Calculated properties

DFT-PBEsol predicts that AgIr2Mo4Pt (Pmm2) has a computed band gap Eg of 0.00 eV.